Compound  Symmetry  System  Method  Calculated band-gap energy [eV]
Au2In3Sb  P-4m2  -  hybrid DFT (HSE06)  0.00
InGa₂Al₃As₆  P3m1, No. 156  biaxially strained by +3% in the (0001) plane  hybrid DFT (HSE06)  1.01
LiAgNb₂O₆  R3, No. 146  -  DSH  4.78
MgYPt₄  F-43m, No. 216  in the unit cell of MgYNi₄  hybrid DFT (HSE06)  0.00
Mg₃Zr  Cmmm, No. 65  -  hybrid DFT (HSE06)  0.00
PdPt3  I4/mmm  -  hybrid DFT (HSE06)  0.00
Bi₂STeSe  P2/m, No. 10  -  SOGGA11-X  2.09
Al₄S₄TeSe  Cm, No. 8  biaxially strained by -3% in the (100) plane  HSEsol  1.21